{"formula": "Bi2NiO6", "sg": "Pnnm", "case": "at 600 K", "xc": "r²SCAN+U", "κ-weighted median phonon group velocity for transport along the most conductive direction [km/s]": 2.2, "κ-weighted median phonon lifetime for transport along the most conductive direction [ps]": 12}